r2SCAN+U run on NiMg₄O₅ [R3̄m], temperature: 300 (remark: without scattering by spins) finished: maximum directional κ_L at room temperature from the r2SCAN+U phonon Boltzmann transport equation = 28.13 W/(m K), average lattice thermal conductivity of the isotopically pure crystal at room temperature (BTE, r2SCAN+U) = 25.92 W/(m K), lattice thermal conductivity along the a axis at room temperature from the Boltzmann transport equation with r2SCAN+U = 28.13 W/(m K), b-axis κ_L at room temperature from the phonon BTE with r2SCAN+U = 28.13 W/(m K), r²SCAN+U Boltzmann transport lattice thermal conductivity κ_lat along [001] at room temperature = 15.60 W/(m K)
r2SCAN meta-GGA run on CoMn₄ [I4/mmm] finished: mean atomic volume = 13.5 Å3/atom